Simulation summary

rhombohedral PmSI (#166) was studied in r2SCAN+rVV10 shifted to the HSE06 gap, where its refractive index in the long-wavelength limit equals 2.25, its electronic dielectric constant equals 5.06, its n(589 nm) equals 2.36, its birefringence in the long-wavelength limit equals 0.053, its refractive-index anisotropy at 589 nm equals 0.066 and its reciprocal dispersive power equals 16.
Within r2SCAN+rVV10 shifted to the HSE06 gap, elpasolite Cs2LiGdBr6 is found to have a refractive index in the long-wavelength limit of 1.76, an electronic dielectric constant of 3.09, a n(589 nm) of 1.79, a reciprocal dispersive power of 40, an absorption threshold for vertical transitions at α = 1 μm⁻¹ of 5.16 eV and a calculated absorption onset relative to the band gap of 0.07 eV.
Within r2SCAN shifted to the HSE06 gap, orthorhombic LaCmZr2O7 (#74) is found to have a refractive index in the long-wavelength limit of 2.04, an electronic dielectric constant of 4.17, a n(589 nm) of 2.08, a birefringence in the long-wavelength limit of 0.003, a refractive-index anisotropy at 589 nm of 0.003 and a reciprocal dispersive power of 41.
Within r2SCAN+U shifted to the HSE06 gap, tetragonal MnInWO6 (#102) is found to have a refractive index in the long-wavelength limit of 2.29, an electronic dielectric constant of 5.24, a n(589 nm) of 2.47, a birefringence in the long-wavelength limit of 0.210, a refractive-index anisotropy at 589 nm of 0.303 and an absorption threshold for vertical transitions at α = 1 μm⁻¹ of 2.39 eV.
monoclinic CsRbSb2Se4 (#5) was studied in r2SCAN+rVV10 shifted to the HSE06 gap, where its refractive index in the long-wavelength limit equals 2.44, its electronic dielectric constant equals 5.94, its n(589 nm) equals 2.78, its birefringence in the long-wavelength limit equals 0.710, its refractive-index anisotropy at 589 nm equals 1.119 and its absorption threshold for vertical transitions at α = 1 μm⁻¹ equals 2.26 eV.
rhombohedral Np2H4S (#166) was studied in r2SCAN shifted to the HSE06 gap, where its refractive index in the long-wavelength limit equals 2.76, its electronic dielectric constant equals 7.62, its n(589 nm) equals 3.22, its birefringence in the long-wavelength limit equals 0.180, its refractive-index anisotropy at 589 nm equals 0.612 and its absorption threshold for vertical transitions at α = 1 μm⁻¹ equals 1.96 eV.
Within r2SCAN+rVV10 shifted to the HSE06 gap, tetragonal Ba2Ca2BiSbS (#107) is found to have a refractive index in the long-wavelength limit of 2.98, an electronic dielectric constant of 8.86, a n(589 nm) of 3.83, a birefringence in the long-wavelength limit of 0.176, a refractive-index anisotropy at 589 nm of 0.142 and an absorption threshold for vertical transitions at α = 1 μm⁻¹ of 1.04 eV.
Within r2SCAN+U+rVV10 shifted to the HSE06 gap, triclinic C2H18MnN2O12S2 (#2) is found to have a refractive index in the long-wavelength limit of 1.55, an electronic dielectric constant of 2.39, a n(589 nm) of 1.56, a birefringence in the long-wavelength limit of 0.021, a refractive-index anisotropy at 589 nm of 0.021 and a reciprocal dispersive power of 81.
Within r2SCAN shifted to the HSE06 gap, LiSc2TaO6 (R3) is found to have a refractive index in the long-wavelength limit of 1.98, an electronic dielectric constant of 3.93, a n(589 nm) of 2.02, a birefringence in the long-wavelength limit of 0.053, a refractive-index anisotropy at 589 nm of 0.057 and a reciprocal dispersive power of 39.
Within r2SCAN+rVV10 shifted to the HSE06 gap, Sr2CaSe3 (P-3m1) is found to have a refractive index in the long-wavelength limit of 2.19, an electronic dielectric constant of 4.81, a n(589 nm) of 2.30, a birefringence in the long-wavelength limit of 0.002, a refractive-index anisotropy at 589 nm of 0.002 and a reciprocal dispersive power of 15.
Within r2SCAN+rVV10 shifted to the HSE06 gap, triclinic C32H34Cl4O6W2 (#2) is found to have a refractive index in the long-wavelength limit of 1.89, an electronic dielectric constant of 3.57, a n(589 nm) of 2.00, a birefringence in the long-wavelength limit of 0.268, a refractive-index anisotropy at 589 nm of 0.412 and a reciprocal dispersive power of 8.0.
triclinic C17H12BrF5N2 (#1) was studied in r2SCAN+rVV10 shifted to the HSE06 gap, where its refractive index in the long-wavelength limit equals 1.73, its electronic dielectric constant equals 3.01, its n(589 nm) equals 1.77, its birefringence in the long-wavelength limit equals 0.244, its refractive-index anisotropy at 589 nm equals 0.268 and its reciprocal dispersive power equals 27.